- Sr$_{2}$LiGe$_{2}$ in No. 127: DFT (r2SCAN) formation energy -0.53 eV atom⁻¹
- wurtzite zinc(II) oxide in P63mc, K replacing Zn: the study of a defect (r²SCAN, along one configuration coordinate) full width at half-maximum (FWHM) of the defect-related PL band at 300 K 0.38 eV, Huang-Rhys factor of the defect 7.4
- Hf$_{3}$C$_{2}$O (310) surface in No. 12: DFT (r2SCAN) E$_{ads}$(F) from r2SCAN -3.045 eV
- Pr3Au4Si4 in Immm: DFT (r2SCAN) formation energy -0.82 eV atom⁻¹
- Pt$_{5}$Mg$_{2}$Ge (010) surface in No. 55: DFT (r2SCAN) E$_{vac}$ − E$_{F}$ 4.86 eV
- Sc$_{20}$O$_{19}$ (120) surface in No. 87: DFT (r2SCAN) (remark: on (120), nearest to Sc) H$_{2}$ dissociation barrier starting from the gas-phase molecule at the r2SCAN level 0.001 eV
- AlHf (011) surface in No. 62: DFT (r2SCAN) E$_{vac}$ − E$_{F}$ 4.16 eV
- Ga$_{3}$Co$_{20}$B$_{6}$ in No. 225: DFT (r2SCAN) compression modulus 220 GPa
- Y$_{5}$Ge$_{2}$Sb$_{2}$ in No. 64: r²SCAN+rVV10 theoretical density 5.86 g/cm^3, formation energy ΔE$_{cp}$ relative to the most competing phases 5 meV/atom, cohesive energy 5.10 eV atom⁻¹, D(E$_{F}$) 0.77 per eV per atom
- Ba$_{3}$YB$_{3}$O$_{9}$ in No. 148: hybrid DFT (HSE06) calculated minimum direct energy gap 6.50 eV
- SnIn$_{2}$I$_{8}$ in No. 12: r²SCAN+rVV10 theoretical density 4.74 g/cm^3, formation energy ΔE$_{cp}$ relative to the most competing phases 28 meV/atom, cohesive energy 2.41 eV atom⁻¹
- spinel Mn$_{2}$ZnO$_{4}$: r²SCAN+U largest site-resolved magnetic moment 3.33 μB, saturation magnetization 0.00 T, energy advantage of parallel spin alignment over the best alternative arrangement -44 meV per magnetic atom